Relaxed structures from a DFT study of As on Ga's site next to Te on As's site in GaAs (F-43m)

They can include metastable forms and reference structures, such as a clean host or a free molecule. Learned potentials proposed many of the starting structures, and made any amorphous part.

A periodic cell (As128Ga127Te, net moment 1 μB), relaxed in DD-r2SCAN (8.6% exact exchange):
256
Lattice="-11.3151 11.3151 11.3151 11.3151 -11.3151 11.3151 11.3151 11.3151 -11.3151" pbc="T T T"
As 7.068 7.07 -7.069
As 12.73 7.058 -7.055
As 9.9 9.901 -7.062
As 7.057 12.731 -7.054
Ga 5.655 5.656 -5.655
Ga 8.483 8.484 -5.653
Ga 11.317 5.648 -5.644
Ga 5.646 11.318 -5.644
As 7.076 4.243 -4.246
As 12.728 4.235 -4.235
As 9.901 7.071 -4.242
As 15.557 7.069 -4.238
As 7.07 9.902 -4.242
As 4.234 12.73 -4.234
As 7.068 15.559 -4.238
Ga 5.661 2.836 -2.828
Ga 11.313 2.824 -2.824
Ga 16.953 2.841 -2.837
Ga 2.835 5.662 -2.828
Ga 8.487 5.659 -2.828
Ga 14.139 5.659 -2.826
Ga 5.658 8.488 -2.828
Ga 11.315 8.487 -2.829
Ga 2.823 11.314 -2.824
Ga 8.486 11.316 -2.83
Ga 5.657 14.14 -2.826
Ga 2.84 16.954 -2.837
As 7.071 1.416 -1.415
As 12.728 1.412 -1.412
As 18.36 1.423 -1.423
As 9.899 4.243 -1.414
As 15.552 4.25 -1.411
As 4.285 4.286 -1.418
As 1.415 7.072 -1.415
As 7.088 7.09 -1.416
As 12.726 7.074 -1.414
As 4.241 9.9 -1.414
As 9.906 9.907 -1.416
As 1.411 12.729 -1.412
As 7.072 12.727 -1.414
As 4.249 15.553 -1.411
As 1.422 18.361 -1.423
Ga 5.661 0.008 0.009
Ga 11.313 0.003 0.003
Ga 8.484 2.83 0
Ga 14.142 2.828 -0.001
Ga 2.868 2.869 -0.019
Ga 19.767 2.856 -0.022
Ga 0.007 5.662 0.008
Ga 5.684 5.685 0
Ga 11.314 5.657 -0.001
Ga 2.829 8.485 0
Ga 8.496 8.498 -0.001
Ga 0.002 11.314 0.003
Ga 5.656 11.315 -0.001
Ga 2.827 14.143 -0.001
Ga 2.855 19.768 -0.022
As 0.663 0.665 0.665
As 7.071 -1.416 1.417
As 12.728 -1.412 1.413
As 18.36 -1.424 1.424
As 4.242 1.414 1.415
As 9.897 1.413 1.414
As 15.556 1.415 1.416
As 1.413 4.243 1.415
As 7.073 4.246 1.415
As 12.728 4.241 1.412
As -1.417 7.072 1.417
As 4.245 7.074 1.415
As 9.9 7.072 1.413
As 1.412 9.898 1.414
As 7.071 9.902 1.413
As -1.413 12.729 1.413
As 4.24 12.729 1.412
As 1.414 15.557 1.416
As -1.425 18.361 1.424
As 21.089 1.516 1.517
As 1.515 21.091 1.517
Ga 5.661 -2.829 2.837
Ga 11.313 -2.824 2.825
Ga 16.953 -2.838 2.841
Ga 8.484 0 2.831
Ga 14.142 -0.001 2.829
Ga 5.659 2.825 2.826
Ga 11.314 2.823 2.824
Ga 16.973 2.829 2.829
Ga -2.83 5.662 2.837
Ga 2.824 5.66 2.826
Ga 8.487 5.656 2.826
Ga 14.144 5.653 2.824
Ga -0.001 8.485 2.831
Ga 5.655 8.488 2.826
Ga 11.316 8.483 2.824
Ga -2.826 11.314 2.825
Ga 2.822 11.315 2.824
Ga 8.482 11.317 2.824
Ga -0.002 14.143 2.829
Ga 5.652 14.145 2.824
Ga -2.839 16.954 2.842
Ga 2.827 16.974 2.829
Ga 2.868 -0.019 2.87
Ga 19.766 -0.022 2.857
Ga -0.02 2.869 2.87
Ga -0.023 19.768 2.857
As 7.076 -4.246 4.244
As 12.728 -4.235 4.236
As 9.899 -1.414 4.243
As 1.413 1.414 4.243
As 7.073 1.414 4.246
As 12.728 1.412 4.241
As 4.238 4.239 4.239
As 9.899 4.234 4.235
As 15.557 4.242 4.242
As 1.413 7.074 4.246
As 7.066 7.067 4.238
As 12.729 7.066 4.237
As -1.416 9.9 4.243
As 4.233 9.9 4.235
As 9.898 9.899 4.235
As -4.236 12.73 4.236
As 1.411 12.729 4.241
As 7.065 12.731 4.237
As 4.241 15.558 4.243
As 4.285 -1.419 4.287
As 15.552 -1.411 4.25
As -1.42 4.286 4.286
As -1.412 15.553 4.25
Ga 11.317 -5.644 5.648
Ga 11.318 5.639 5.64
Ga 8.482 8.483 5.642
Ga -5.646 11.318 5.648
Ga 5.638 11.319 5.64
Ga 11.311 11.312 5.646
Ga 5.655 -5.655 5.657
Ga 2.835 -2.829 5.663
Ga 8.487 -2.829 5.659
Ga 14.139 -2.827 5.659
Ga 0.007 0.008 5.663
Ga 5.684 0 5.685
Ga 11.314 -0.002 5.657
Ga -2.83 2.836 5.663
Ga 2.824 2.825 5.66
Ga 8.487 2.825 5.656
Ga 14.144 2.824 5.654
Ga -5.656 5.656 5.656
Ga -0.001 5.685 5.685
Ga 5.651 5.652 5.653
Ga -2.83 8.488 5.659
Ga 2.824 8.488 5.656
Ga -0.003 11.315 5.657
Ga -2.828 14.14 5.659
Ga 2.823 14.145 5.654
As 9.885 7.042 7.043
As 7.041 9.886 7.043
As 7.068 -7.07 7.07
As 12.73 -7.055 7.059
As 9.901 -4.242 7.072
As 15.557 -4.238 7.069
As 1.415 -1.416 7.073
As 7.088 -1.417 7.09
As 12.726 -1.414 7.074
As -1.417 1.416 7.073
As 4.245 1.414 7.075
As 9.9 1.412 7.073
As 1.413 4.246 7.075
As 7.066 4.237 7.068
As 12.729 4.236 7.067
As -7.071 7.069 7.07
As -1.418 7.09 7.09
As 4.236 7.067 7.068
As -4.244 9.902 7.072
As 1.411 9.901 7.073
As -7.056 12.731 7.059
As -1.415 12.727 7.074
As 4.235 12.731 7.067
Ga 11.357 8.407 8.407
Ga 8.405 11.358 8.407
Ga 8.483 -5.654 8.485
Ga 5.658 -2.829 8.489
Ga 11.315 -2.83 8.488
Ga 2.829 0 8.486
Ga 8.496 -0.002 8.498
Ga -0.001 2.83 8.486
Ga 5.655 2.825 8.489
Ga 11.316 2.824 8.484
Ga 8.482 5.641 8.484
Ga -2.83 5.659 8.489
Ga 2.824 5.656 8.489
Ga -5.655 8.484 8.484
Ga -0.003 8.498 8.498
Ga 5.64 8.483 8.484
Ga -2.831 11.316 8.488
Ga 2.823 11.317 8.484
As 9.9 -7.063 9.901
As 7.07 -4.242 9.902
As 4.241 -1.414 9.901
As 9.906 -1.417 9.908
As 1.412 1.413 9.899
As 7.071 1.412 9.902
As -1.416 4.243 9.901
As 4.233 4.234 9.901
As 9.898 4.235 9.899
As 7.041 7.042 9.887
As -4.244 7.071 9.902
As 1.411 7.072 9.902
As -7.064 9.901 9.901
As -1.418 9.907 9.908
As 4.234 9.899 9.899
Te 9.995 9.996 9.996
Ga 5.647 -5.645 11.318
Ga 2.823 -2.824 11.314
Ga 8.486 -2.83 11.316
Ga 0.002 0.003 11.314
Ga 5.656 -0.002 11.316
Ga -2.826 2.824 11.314
Ga 2.822 2.823 11.316
Ga 8.482 2.824 11.317
Ga -5.646 5.648 11.318
Ga 5.638 5.639 11.32
Ga 11.311 5.646 11.313
Ga -0.003 5.657 11.315
Ga -2.831 8.487 11.316
Ga 2.823 8.483 11.317
Ga 5.644 11.312 11.313
Ga 8.405 8.407 11.359
As 7.057 -7.055 12.731
As 4.234 -4.235 12.73
As 1.411 -1.412 12.73
As 7.072 -1.414 12.727
As -1.413 1.412 12.73
As 4.24 1.412 12.729
As -4.236 4.235 12.73
As 1.411 4.241 12.729
As 7.065 4.236 12.731
As -7.056 7.058 12.732
As -1.415 7.074 12.727
As 4.235 7.066 12.731
Ga 5.657 -2.827 14.141
Ga 2.827 -0.001 14.144
Ga -0.002 2.828 14.144
Ga 5.652 2.824 14.145
Ga -2.828 5.659 14.141
Ga 2.823 5.653 14.145
As 7.068 -4.238 15.559
As 4.249 -1.411 15.553
As 1.414 1.415 15.558
As -1.412 4.25 15.553
As 4.241 4.242 15.559
Ga 2.84 -2.838 16.955
Ga -2.839 2.841 16.955
Ga 2.827 2.829 16.975
As 1.422 -1.424 18.362
As -1.425 1.423 18.362
Ga 2.856 -0.022 19.768
Ga -0.023 2.857 19.768
As 1.516 1.516 21.091

A periodic cell (As128Ga127Te, charge +1), relaxed in r2SCAN:
256
Lattice="-11.3357 11.3357 11.3357 11.3357 -11.3357 11.3357 11.3357 11.3357 -11.3357" pbc="T T T"
Ga 11.28 8.485 -8.484
Ga 8.484 11.28 -8.484
As 7.079 7.08 -7.081
As 12.752 7.094 -7.093
As 9.917 9.917 -7.056
As 7.093 12.753 -7.093
Ga 5.663 5.663 -5.664
Ga 11.333 5.671 -5.669
Ga 8.49 8.49 -5.654
Ga 5.671 11.334 -5.669
As 12.751 4.255 -4.254
As 4.254 12.752 -4.254
As 9.919 7.083 -4.248
As 15.585 7.081 -4.247
As 7.082 9.92 -4.248
As 7.08 15.585 -4.247
Ga 5.678 2.835 -2.836
Ga 11.334 2.836 -2.836
Ga 16.982 2.848 -2.847
Ga 2.834 5.679 -2.836
Ga 8.502 5.665 -2.831
Ga 14.165 5.669 -2.832
Ga 5.665 8.503 -2.831
Ga 11.334 8.502 -2.83
Ga 2.835 11.335 -2.836
Ga 8.501 11.335 -2.83
Ga 5.669 14.165 -2.832
Ga 2.847 16.983 -2.847
As 1.477 1.477 -1.467
As 7.09 1.419 -1.419
As 12.75 1.418 -1.418
As 4.301 4.301 -1.435
As 9.92 4.251 -1.417
As 15.581 4.255 -1.415
As 1.418 7.09 -1.419
As 7.1 7.101 -1.42
As 12.751 7.085 -1.416
As 4.25 9.921 -1.417
As 9.923 9.923 -1.416
As 1.418 12.751 -1.418
As 7.085 12.751 -1.416
As 4.254 15.581 -1.415
Ga 5.684 0.011 0.011
Ga 11.335 0.002 0.002
Ga 8.506 2.836 0
Ga 14.166 2.833 -0.003
Ga 2.906 2.906 -0.012
Ga 0.01 5.685 0.011
Ga 5.697 5.697 0.007
Ga 11.336 5.667 0
Ga 2.835 8.506 0
Ga 8.51 8.511 0.001
Ga 0.001 11.336 0.002
Ga 5.667 11.337 0
Ga 2.833 14.166 -0.003
As 0.802 0.803 0.803
As 7.09 -1.419 1.419
As 12.75 -1.419 1.418
As 4.265 1.423 1.423
As 9.918 1.415 1.416
As 15.582 1.416 1.416
As 12.752 4.248 1.415
As 1.422 4.265 1.423
As 7.091 4.254 1.416
As -1.419 7.091 1.419
As 4.254 7.092 1.416
As 9.92 7.085 1.415
As 1.415 9.919 1.416
As 7.085 9.921 1.415
As -1.419 12.751 1.418
As 4.248 12.753 1.415
As 1.415 15.582 1.416
As 1.477 -1.468 1.477
As -1.468 1.477 1.477
Ga 5.678 -2.836 2.835
Ga 11.334 -2.837 2.836
Ga 16.982 -2.847 2.848
Ga 8.506 0 2.836
Ga 14.166 -0.003 2.833
Ga 5.681 2.84 2.841
Ga 11.337 2.828 2.829
Ga 17.002 2.828 2.828
Ga -2.837 5.679 2.835
Ga 2.84 5.682 2.841
Ga 8.506 5.668 2.832
Ga 14.173 5.661 2.827
Ga -0.001 8.506 2.836
Ga 5.667 8.507 2.832
Ga 11.339 8.498 2.828
Ga -2.837 11.335 2.836
Ga 2.828 11.337 2.829
Ga 8.498 11.339 2.828
Ga -0.004 14.166 2.833
Ga 5.661 14.174 2.827
Ga -2.848 16.983 2.848
Ga 2.828 17.003 2.828
Ga 2.906 -0.013 2.906
Ga -0.013 2.906 2.906
As 12.752 1.414 4.249
As 9.919 4.241 4.242
As 15.59 4.247 4.247
As 7.079 7.08 4.243
As 12.755 7.077 4.243
As 4.241 9.919 4.242
As 9.916 9.917 4.241
As 1.414 12.753 4.249
As 7.077 12.755 4.243
As 4.246 15.591 4.247
As 12.751 -4.254 4.255
As 4.301 -1.436 4.301
As 9.92 -1.417 4.251
As 15.581 -1.415 4.255
As 1.422 1.423 4.265
As 7.091 1.416 4.255
As -1.436 4.301 4.301
As 4.25 4.251 4.251
As 1.415 7.092 4.255
As -1.418 9.921 4.251
As -4.255 12.752 4.255
As -1.416 15.581 4.255
Ga 11.341 5.648 5.648
Ga 8.497 8.498 5.647
Ga 5.647 11.342 5.648
Ga 5.663 -5.664 5.663
Ga 11.333 -5.67 5.672
Ga 2.834 -2.836 5.679
Ga 8.503 -2.832 5.666
Ga 14.165 -2.832 5.67
Ga 0.01 0.011 5.685
Ga 5.697 0.007 5.697
Ga 11.336 0 5.668
Ga -2.837 2.834 5.679
Ga 2.84 2.84 5.682
Ga 8.506 2.831 5.668
Ga 14.173 2.827 5.662
Ga -5.664 5.663 5.663
Ga 0.006 5.697 5.697
Ga 5.666 5.667 5.667
Ga -2.832 8.503 5.666
Ga 2.831 8.507 5.668
Ga -5.67 11.334 5.672
Ga -0.001 11.337 5.668
Ga 11.332 11.332 5.652
Ga -2.833 14.165 5.67
Ga 2.826 14.174 5.661
As 7.079 -7.081 7.08
As 12.752 -7.094 7.094
As 9.919 -4.248 7.083
As 15.585 -4.247 7.081
As 1.418 -1.419 7.091
As 7.1 -1.42 7.101
As 12.751 -1.416 7.086
As -1.419 1.419 7.091
As 4.254 1.416 7.092
As 9.92 1.415 7.085
As 7.079 4.242 7.08
As 12.755 4.242 7.078
As 1.415 4.254 7.092
As -7.082 7.08 7.08
As -1.421 7.101 7.101
As 4.242 7.08 7.08
As 9.898 7.051 7.051
As -4.248 9.92 7.083
As 1.414 9.921 7.085
As 7.05 9.899 7.051
As 12.754 9.903 7.058
As -7.094 12.753 7.094
As -1.417 12.752 7.086
As 4.242 12.755 7.078
As 9.902 12.754 7.058
As -4.248 15.585 7.081
Ga 11.37 8.416 8.416
Ga 8.415 11.37 8.416
Ga 11.28 -8.484 8.485
Ga 8.49 -5.654 8.49
Ga 5.665 -2.832 8.503
Ga 11.334 -2.83 8.502
Ga 2.835 0 8.507
Ga 8.51 0.001 8.511
Ga -0.001 2.836 8.507
Ga 5.667 2.831 8.507
Ga 11.339 2.828 8.499
Ga 8.497 5.647 8.498
Ga -2.832 5.665 8.503
Ga 2.831 5.668 8.507
Ga -5.654 8.49 8.49
Ga 0 8.511 8.511
Ga 5.646 8.498 8.498
Ga -8.484 11.28 8.485
Ga -2.831 11.335 8.502
Ga 2.827 11.339 8.499
As 9.917 -7.057 9.917
As 7.082 -4.248 9.92
As 4.25 -1.417 9.921
As 9.923 -1.417 9.924
As 1.415 1.415 9.919
As 7.085 1.415 9.921
As 4.241 4.241 9.919
As 9.916 4.241 9.917
As -1.418 4.251 9.921
As -4.248 7.083 9.92
As 1.414 7.085 9.921
As 7.05 7.051 9.899
As 12.754 7.057 9.903
As -7.057 9.917 9.917
As -1.417 9.923 9.924
As 4.241 9.917 9.917
As 7.057 12.754 9.903
Te 10.015 10.016 10.016
Ga 8.484 -8.484 11.281
Ga 5.671 -5.67 11.334
Ga 2.835 -2.837 11.335
Ga 8.501 -2.83 11.335
Ga 0.001 0.002 11.336
Ga 5.667 0 11.337
Ga -2.837 2.836 11.335
Ga 2.828 2.828 11.338
Ga 8.498 2.828 11.34
Ga 5.647 5.648 11.342
Ga -5.67 5.671 11.334
Ga -0.001 5.667 11.337
Ga 11.332 5.651 11.333
Ga -8.485 8.485 11.281
Ga -2.831 8.501 11.335
Ga 2.827 8.498 11.34
Ga 5.651 11.332 11.333
Ga 8.415 8.416 11.371
As 7.093 -7.094 12.753
As 4.254 -4.254 12.752
As 1.418 -1.419 12.751
As 7.085 -1.416 12.752
As -1.419 1.418 12.751
As 4.248 1.414 12.753
As 1.414 4.248 12.753
As 7.077 4.242 12.755
As -4.255 4.255 12.752
As -7.094 7.094 12.753
As -1.417 7.085 12.752
As 4.242 7.077 12.755
As 9.902 7.058 12.755
As 7.057 9.903 12.755
Ga 5.669 -2.832 14.165
Ga 2.833 -0.003 14.167
Ga -0.004 2.833 14.167
Ga 5.661 2.827 14.174
Ga -2.833 5.669 14.165
Ga 2.826 5.661 14.174
As 7.08 -4.247 15.585
As 4.254 -1.415 15.582
As 1.415 1.416 15.583
As 4.246 4.247 15.591
As -1.416 4.255 15.582
As -4.248 7.081 15.585
Ga 2.847 -2.847 16.983
Ga -2.848 2.848 16.983
Ga 2.828 2.828 17.003

A periodic cell (As128Ga127Te, net moment 1 μB), relaxed in r2SCAN:
256
Lattice="-11.3357 11.3357 11.3357 11.3357 -11.3357 11.3357 11.3357 11.3357 -11.3357" pbc="T T T"
As 7.081 7.082 -7.082
As 12.753 7.072 -7.068
As 9.918 9.919 -7.074
As 7.071 12.754 -7.068
Ga 5.665 5.666 -5.665
Ga 11.337 5.658 -5.655
Ga 8.498 8.499 -5.663
Ga 5.657 11.338 -5.655
As 12.752 4.243 -4.243
As 9.918 7.084 -4.249
As 15.586 7.082 -4.246
As 7.083 9.92 -4.25
As 4.242 12.753 -4.243
As 7.081 15.587 -4.246
Ga 5.672 2.841 -2.833
Ga 11.333 2.829 -2.829
Ga 16.984 2.846 -2.843
Ga 2.84 5.673 -2.833
Ga 8.503 5.669 -2.833
Ga 14.165 5.669 -2.831
Ga 5.668 8.504 -2.833
Ga 11.335 8.503 -2.834
Ga 2.828 11.334 -2.829
Ga 8.502 11.336 -2.834
Ga 5.668 14.166 -2.831
Ga 2.845 16.985 -2.843
As 7.084 1.419 -1.418
As 12.751 1.415 -1.414
As 18.393 1.426 -1.426
As 4.293 4.294 -1.421
As 9.917 4.25 -1.417
As 15.58 4.257 -1.413
As 1.418 7.085 -1.418
As 7.101 7.102 -1.419
As 12.749 7.086 -1.416
As 4.249 9.919 -1.417
As 9.924 9.926 -1.419
As 1.414 12.752 -1.414
As 7.085 12.75 -1.416
As 4.256 15.581 -1.413
As 1.425 18.394 -1.426
Ga 5.672 0.008 0.009
Ga 11.333 0.003 0.003
Ga 8.5 2.836 0
Ga 14.168 2.833 -0.001
Ga 2.874 2.875 -0.019
Ga 19.802 2.862 -0.023
Ga 0.007 5.674 0.009
Ga 5.694 5.695 0.001
Ga 11.334 5.667 -0.001
Ga 2.834 8.501 0
Ga 8.512 8.513 -0.001
Ga 0.002 11.334 0.003
Ga 5.666 11.336 -0.001
Ga 2.832 14.169 -0.001
Ga 2.861 19.803 -0.023
As 0.67 0.671 0.671
As 7.084 -1.419 1.419
As 12.751 -1.415 1.415
As 18.393 -1.427 1.426
As 4.249 1.417 1.418
As 9.915 1.416 1.417
As 15.584 1.418 1.418
As 12.751 4.249 1.415
As 1.416 4.251 1.417
As 7.086 4.254 1.418
As -1.42 7.085 1.419
As 4.253 7.087 1.418
As 9.918 7.085 1.415
As 1.415 9.916 1.417
As 7.084 9.92 1.415
As -1.416 12.752 1.415
As 4.247 12.752 1.415
As 1.417 15.585 1.418
As -1.428 18.394 1.426
As 21.129 1.517 1.518
As 1.516 21.13 1.518
Ga 5.672 -2.834 2.842
Ga 11.333 -2.83 2.83
Ga 16.984 -2.843 2.847
Ga 8.5 0 2.836
Ga 14.168 -0.001 2.834
Ga 5.669 2.831 2.831
Ga 11.335 2.828 2.829
Ga 17.004 2.834 2.834
Ga -2.835 5.673 2.842
Ga 2.829 5.67 2.831
Ga 8.502 5.666 2.831
Ga 14.17 5.663 2.829
Ga -0.001 8.501 2.836
Ga 5.665 8.504 2.831
Ga 11.336 8.498 2.829
Ga -2.831 11.334 2.83
Ga 2.827 11.336 2.829
Ga 8.497 11.337 2.829
Ga -0.003 14.169 2.834
Ga 5.662 14.171 2.829
Ga -2.845 16.985 2.847
Ga 2.832 17.005 2.834
Ga 2.874 -0.02 2.876
Ga 19.802 -0.024 2.862
Ga -0.02 2.875 2.876
Ga -0.025 19.803 2.862
As 12.751 -4.243 4.244
As 12.751 1.414 4.249
As 4.246 4.247 4.247
As 9.917 4.242 4.243
As 7.079 7.08 4.245
As 12.753 7.079 4.244
As 4.241 9.919 4.243
As 9.916 9.917 4.243
As -4.244 12.753 4.244
As 1.413 12.752 4.249
As 7.078 12.754 4.244
As 7.088 -4.254 4.252
As 4.293 -1.422 4.295
As 9.917 -1.417 4.251
As 15.58 -1.414 4.258
As 1.416 1.417 4.251
As 7.086 1.417 4.254
As 15.586 4.25 4.25
As -1.423 4.294 4.294
As 1.416 7.087 4.254
As -1.418 9.919 4.251
As -1.415 15.581 4.258
As 4.249 15.587 4.25
Ga 5.665 -5.665 5.667
Ga 11.337 -5.655 5.659
Ga 2.84 -2.834 5.673
Ga 8.503 -2.834 5.669
Ga 14.165 -2.832 5.669
Ga 0.007 0.008 5.674
Ga 5.694 0 5.696
Ga 11.334 -0.002 5.668
Ga -2.835 2.841 5.673
Ga 2.829 2.831 5.671
Ga 8.502 2.83 5.667
Ga 14.17 2.829 5.664
Ga 11.339 5.65 5.65
Ga -5.666 5.666 5.667
Ga -0.001 5.695 5.696
Ga 5.661 5.663 5.663
Ga -2.835 8.504 5.669
Ga 2.829 8.504 5.667
Ga 8.498 8.499 5.652
Ga -5.656 11.338 5.659
Ga -0.003 11.336 5.668
Ga 5.649 11.34 5.65
Ga 11.332 11.333 5.656
Ga -2.833 14.166 5.669
Ga 2.828 14.171 5.664
As 7.081 -7.082 7.083
As 12.753 -7.069 7.072
As 9.918 -4.25 7.084
As 15.586 -4.246 7.082
As 1.418 -1.419 7.086
As 7.101 -1.419 7.103
As 12.749 -1.417 7.087
As -1.42 1.419 7.086
As 4.252 1.417 7.088
As 9.918 1.415 7.085
As 7.079 4.245 7.081
As 12.753 4.244 7.08
As 1.416 4.254 7.088
As -7.084 7.082 7.083
As -1.421 7.102 7.103
As 4.244 7.08 7.081
As 9.903 7.055 7.056
As -4.251 9.92 7.084
As 1.414 9.92 7.085
As 7.054 9.904 7.056
As 12.76 9.909 7.059
As -7.07 12.754 7.072
As -1.418 12.75 7.087
As 4.242 12.754 7.08
As -4.247 15.587 7.082
Ga 11.377 8.422 8.423
Ga 8.421 11.378 8.423
Ga 8.498 -5.664 8.499
Ga 5.668 -2.834 8.504
Ga 11.335 -2.835 8.503
Ga 2.834 0 8.501
Ga 8.512 -0.002 8.514
Ga -0.001 2.836 8.501
Ga 5.665 2.83 8.504
Ga 11.336 2.829 8.499
Ga -2.835 5.669 8.504
Ga 2.829 5.666 8.504
Ga 8.498 5.651 8.499
Ga -5.665 8.499 8.499
Ga -0.003 8.513 8.514
Ga 5.65 8.499 8.499
Ga -2.836 11.336 8.503
Ga 2.828 11.337 8.499
As 9.918 -7.075 9.919
As 7.083 -4.25 9.92
As 4.249 -1.417 9.919
As 9.924 -1.419 9.926
As 1.415 1.416 9.917
As 7.084 1.415 9.92
As 4.241 4.242 9.919
As 9.916 4.242 9.917
As -1.418 4.25 9.919
As -4.251 7.084 9.92
As 1.414 7.085 9.92
As 7.054 7.055 9.905
As -7.076 9.919 9.919
As -1.421 9.926 9.926
As 4.241 9.917 9.917
Te 10.018 10.019 10.019
Ga 5.657 -5.655 11.339
Ga 2.828 -2.83 11.335
Ga 8.502 -2.835 11.337
Ga 0.002 0.003 11.335
Ga 5.666 -0.002 11.336
Ga -2.831 2.83 11.335
Ga 2.827 2.829 11.336
Ga 8.497 2.829 11.338
Ga 5.649 5.65 11.341
Ga -5.656 5.659 11.339
Ga -0.003 5.667 11.336
Ga 11.332 5.655 11.333
Ga -2.836 8.503 11.337
Ga 2.827 8.499 11.338
Ga 5.654 11.333 11.333
Ga 8.421 8.422 11.379
As 7.071 -7.069 12.755
As 4.242 -4.243 12.753
As 1.414 -1.415 12.753
As 7.085 -1.417 12.751
As -1.416 1.415 12.753
As 4.247 1.414 12.752
As -4.244 4.243 12.753
As 1.413 4.249 12.752
As 7.078 4.244 12.754
As -7.07 7.072 12.755
As -1.418 7.086 12.751
As 4.242 7.079 12.754
Ga 5.668 -2.832 14.166
Ga 2.832 -0.001 14.169
Ga -0.003 2.834 14.169
Ga 5.662 2.829 14.171
Ga -2.833 5.669 14.166
Ga 2.828 5.664 14.171
As 7.081 -4.246 15.587
As 4.256 -1.414 15.582
As 1.417 1.418 15.586
As 4.248 4.25 15.587
As -1.415 4.258 15.582
Ga 2.845 -2.843 16.985
Ga -2.845 2.846 16.985
Ga 2.832 2.834 17.005
As -1.428 1.426 18.395
Ga 2.861 -0.024 19.804
Ga -0.025 2.862 19.804
As 1.516 1.517 21.13
